Q: What does PBEsol ΔSCF on r2SCAN+rVV10 geometries give for a C atom (in a molecule with no bond to the surface; bonded to 3 H and C; one of 4 alike) of intact adsorbed Si(OEt)4 on a-SiO2 (4.1 OH/nm²) (adsorbed at an areal density of 0.69/nm²) (remark: its lab check passed, but had no case like this; one small patch, and a learned potential made the glass; the surface is metastable, as it has a lower form)?
A: The C 1s binding energy (referenced to the vacuum level of the adsorbate-free surface, calibrated to one measured line) is 290.40 eV.